DFT results

Crystal, Symmetry, System, Functional, Remark, Result
rhombohedral Ag3 Se3 Sn1, "R3̄, #148", "Ge_Sn defect, 1 out of 4", optB86b-vdW, "doubtful: the cells may differ in a second way, such as a distortion that only some of them made, so their differences needn't come from the stated change", density of states within about 0.4 eV of the Fermi level 0.277 states/eV per atom
PdAu6In2, C2/m, "(010) surface, 4.1 Å film", hybrid DFT (HSE06), "doubtful: the cells may differ in a second way, such as a distortion that only some of them made, so their differences needn't come from the stated change", density of states within about 0.2 eV of the Fermi level 0.176 states/eV per atom
TlSe-type In₀.₅Ga₀.₅Se, -, -, DFT (r2SCAN), -, volume 26.1 Å³ per atom
tetragonal Al1 Ga1 La1 Y1, "I4̄m2, #119", -, hybrid DFT (HSE06), doubtful: it includes the strain energy of another functional's geometry, energy of mixing from LaYAl2 and LaYGa2 in the Fm-3m structure 7.677 meV/atom
orthorhombic B4 C2 Rh4 U1 Y1, "Cmmm, #65", -, DFT-PBEsol, -, density 9.341 g/cm³; mean distance to the nearest neighbour 1.908 Å; lattice constant a 5.293 Å; lattice constant b 10.22 Å; lattice constant c 5.294 Å; mean distance from U to its 4 nearest neighbours 2.647 Å
hexagonal Al1 Cu3 Ti2, "P6₃/mmc, #194", -, EAM (force field), -, shear modulus (Hill average) 32.32 GPa; Young's modulus (Hill average) 88.01 GPa; elastic constant C11 161.2 GPa; elastic constant C12 80.02 GPa; elastic constant C13 74.03 GPa; elastic constant C33 175.9 GPa
monoclinic ordered Cs₂Te₀.₅Se₂.₅, "Cm, #8", -, DFT (r2SCAN), -, electron effective mass 0.53 electron masses
monoclinic Al1 Ga1 N4 Sc2, "Pm, #6", "V_N⁰ defect (next to 1 Al, 2 Ga and 1 Sc), 32-atom supercell, referenced to the pure elements", r2SCAN+D3(BJ), -, formation energy 4.01 eV